* MnTl2Cl2Br4 (space group I4/mmm, tetragonal), (101) surface, film thickness 11.4 Å: DFT-PBEsol net spin moment 0.33 μB per atom
* Ir2FeMg (space group Fm-3m, cubic): PBEsol+SOC net spin moment 0.99 μB per atom
* BaRuV2O8 (space group P-3m1): DFT (r2SCAN) net spin moment 0.17 μB per atom
* Co5W (space group P-62m, hexagonal), (10-10) surface, film thickness 7.5 Å: GAM net spin moment 1.10 μB per atom
* Bi2MnMgS4Br2 (space group C2/m, monoclinic), (010) surface, film thickness 7.8 Å: DFT-PBEsol (remark: not the ground state) net spin moment 0.50 μB per atom
* Al6OsReU4 (space group P-3m1, trigonal), (10-10) surface, film thickness 4.5 Å: DFT-PBEsol (remark: doubtful: the cells may differ in a second way, such as a distortion that only some of them made, so their differences needn't come from the stated change) net spin moment 0.45 μB per atom
* AgPd6Fe2 (space group C2/m, monoclinic): DFT-PBEsol net spin moment 0.87 μB per atom
* CoAg2Cu2 (space group Fmmm): hybrid DFT (HSE06) net spin moment 0.37 μB per atom
* Mn2PrGe2 (space group I4/mmm, tetragonal): DFT (r2SCAN) net spin moment 2.06 μB per atom; vs expt.: saturation moment per atom = 0.78 μB (ThCr2Si2 type, powder, 4.2 K, at 20 kOe, Faraday method)
* V2MoFe (space group Pmma): PBEsol+SOC net spin moment 0.10 μB per atom
* NiY2F8 (space group C2/m, monoclinic), (001) surface, film thickness 8.6 Å: r2SCAN+rVV10 net spin moment 0.18 μB per atom
* FeMnGe (space group Pmmn, orthorhombic): DFT (r2SCAN) net spin moment 1.83 μB per atom
* Fe3Sn, (10-10) film, about 9 Å thick, with Ge for the outermost Sn: HSE03 net spin moment 2.06 μB per atom
* Co5Mo (space group P-62m, hexagonal): hybrid DFT (HSE06) net spin moment 1.49 μB per atom
* Ti4MnSe8 (space group F-43m): DFT-PBEsol net spin moment 0.47 μB per atom
* NiCo3 (space group Pm-3m, cubic), (111) surface, film thickness 10.0 Å: DFT (r2SCAN) net spin moment 1.54 μB per atom